According to G0W0 from HSE06 with spin-orbit coupling, InSn2As (Pmmn) (start: HSE06) has a classification margin from one-shot GW of 0.20 eV, an E_inv (G0W0, negative for inverted bands) of -0.20 eV and a lasting inversion energy from one-shot GW of -0.20 eV.